Simulation summary

compound	space group	measured	functional	result
potassium iridium silver hydride (K2IrAgH6)	P-3m1	-	r2SCAN + SOC	magnitude of the valence-band spin splitting 0.00 meV; valence-band spin-splitting constant 0.00 eV Å; conduction band spin-splitting energy 0.00 meV; CB spin-splitting coefficient α 0.00 eV Å
Ti2Pt3Zn2	R-3m	-	DFT-r2SCAN	reflectance at a wavelength of 450 nm 46 %; reflectance at a wavelength of 550 nm 45 %; reflectance at a wavelength of 633 nm 51 %; reflectance at a wavelength of 650 nm 52 %
Ba2Au3In4Bi intermetallic	P-4m2	-	DFT-r2SCAN	electronic DOS at the Fermi energy 0.38 per eV per atom
strontium uranium fluoride (SrUF6)	Fm-3m	-	r2SCAN+U	enthalpy of formation -4.03 eV/atom
NaSCN	Pnma	formation enthalpy = -39.94 kcal/mol (298 K)	DFT-r2SCAN	enthalpy of formation -0.45 eV/atom
La2PdAu4Ga3	P-4m2	-	DFT-r2SCAN	DOS at E_F with SOC 0.53 per eV per atom
Mn5OF11	P1	-	r2SCAN+U	E_hull 63 meV/atom; ρ 3.65 g/cm3
lithium nickel platinum oxide (LiNiPtO4)	Imma	-	DFT-HSE06	calculated band gap 1.61 eV
Ru3Sn7 intermetallic	Im-3m	-	DFT-r2SCAN	electron occupation of the 4d subshell per ruthenium atom 7.6; Ru 4d-band center vs. E_F (occupied states) -1.94 eV; electron occupation of the 5s subshell per tin atom 1.4; Sn 5s-band center vs. E_F (occupied states) -7.15 eV; electron occupation of the 5p subshell per tin atom 2.4; Sn 5p-band center vs. E_F (occupied states) -3.25 eV
gadolinium yttrium vanadium oxide (GdY3V4O16)	C222	-	DFT-r2SCAN	⟨V_Bader⟩(Gd) 13.8 Å^3; ⟨V_Bader⟩(Y) 12.0 Å^3; ⟨V_Bader⟩(V) 7.4 Å^3; ⟨V_Bader⟩(O) 15.1 Å^3
sodium yttrium indium bromide (Na2YInBr6)	R3	-	r2SCAN+rVV10	V/N 32.1 Å³ per atom
Ta2W3Mo	Cmmm	-	DFT-r2SCAN	real part ε_1 of the complex permittivity for 633 nm light -4.8; imaginary relative permittivity (2nk) at 633 nm 22
Sr2IrAu3Ga4 intermetallic	P-4m2	-	DFT-r2SCAN	calculated band gap 0.00 eV
Sc8CP3S3	R-3m	-	DFT-r2SCAN	average partial charge on scandium by Bader partitioning 1.61 e; average partial charge on carbon by Bader partitioning -2.25 e; average partial charge on phosphorus by Bader partitioning -1.95 e; average partial charge on sulfur by Bader partitioning -1.59 e
neptunium americium oxide (NpAm2O6)	P-3m1	-	DFT-r2SCAN	spontaneous magnetization 1.29 T; P(E_F) 100 %
Ba6AuN	P-31m	-	r2SCAN+rVV10	resistivity–mean free path product along the worst axis 50.6 ×10⁻¹⁶ Ω m²; spin polarization P of the electric current -20 %
CaCu4In8	I4/mmm	-	DFT-r2SCAN	reflectance at a wavelength of 450 nm 78 %; reflectance at a wavelength of 550 nm 76 %; reflectance at a wavelength of 633 nm 77 %; reflectance at a wavelength of 650 nm 77 %
rubidium lithium vanadium chloride (Rb2LiVCl6)	C2/m	-	r2SCAN+U	electron occupation of the 4p subshell per rubidium atom 6.0; DOS-weighted average of E − E_VBM over occupied Rb 4p states -9.44 eV; electron occupation of the 3d subshell per vanadium atom 3.4; DOS-weighted average of E − E_VBM over occupied V 3d states -1.94 eV; electron occupation of the 3p subshell per chlorine atom 5.6; DOS-weighted average of E − E_VBM over occupied Cl 3p states -2.26 eV
ordered BaTe0.5S0.5	P63/mmc	-	r2SCAN+rVV10 shifted to the HSE06 gap	calculated offset of the absorption onset above the band gap 0.39 eV; direct-transition absorption onset at α = 10 × 10⁴ cm⁻¹ 3.20 eV; direct optical absorption coefficient α at λ = 589 nm 0.00 per μm; theoretical maximum power conversion efficiency of a 0.5 μm thick solar cell from direct absorption 7.2 %
PdPtAgSn	F-43m	-	DFT-r2SCAN	enthalpy of formation -0.33 eV/atom
actinium gallium chromium oxide (Ac3Ga2CrO9)	P-3m1	-	r2SCAN+U	electron effective mass 0.99 m0
V3Pd4 intermetallic	P6/mmm	-	DFT-r2SCAN	principal component of the electric field gradient at the vanadium site -0.38 ×10²¹ V/m²; V quadrupolar asymmetry parameter η_Q 0.27; size of the V NMR quadrupolar coupling C_Q 0.473 MHz; highest NQR transition frequency for V 0.101 MHz
C10H10Br2CdN2	Pnnm	-	r2SCAN+rVV10	hole effective mass along c 0.42 m0; effective mass of holes in the a direction 22 m0
Ca5LaIn3 intermetallic	P63/mcm	-	DFT-r2SCAN	total magnetic moment per atom 0.14 Bohr magnetons per atom